Simulation summary

adsorbate-free Ta(110), surface Ta atom (bonded to 10 Ta, and to F of the adsorbate; level with the adsorbate-free surface's top heavy atom; one of 5 alike) beside reacted ClF3 (split into Cl (on Ta) and 3 × F (on Ta)), surface coverage 0.81 nm⁻²
functional: PBEsol ΔSCF on r2SCAN+rVV10 geometries
remark: its lab check passed, but had no case like this; other products may be lower
Ta 4f7/2 binding energy (referenced to the Fermi level, calibrated to one measured line): 22.12 eV
Ta 4f7/2 CLS relative to the substrate component: 0.55 eV